1. Sr2ZnScO5 (Cmc21): r²SCAN (ρλ)_max (worst transport axis) 80.3 ×10⁻¹⁶ Ω m², transport spin polarisation -100 %
2. In2Rh4Ba3 (No. 12): r²SCAN (ρλ)_max (worst transport axis) 60.1 ×10⁻¹⁶ Ω m²
3. Ga3Sc2 (No. 43): r²SCAN (ρλ)_max (worst transport axis) 28.6 ×10⁻¹⁶ Ω m²
4. Zn2PtCaSi (No. 44): r²SCAN (ρλ)_max (worst transport axis) 13.3 ×10⁻¹⁶ Ω m²
5. Nb2Ru5Ir (Pbam): r²SCAN (ρλ)_max (worst transport axis) 7.16 ×10⁻¹⁶ Ω m²
6. Cu2MgAs2 (No. 139): r²SCAN (ρλ)_max (worst transport axis) 17.0 ×10⁻¹⁶ Ω m²
7. RuZr3 (No. 71): r²SCAN (ρλ)_max (worst transport axis) 13.7 ×10⁻¹⁶ Ω m²
8. In5Mn2Zr4 (No. 10): r²SCAN (ρλ)_max (worst transport axis) 45.0 ×10⁻¹⁶ Ω m², transport spin polarisation 15 %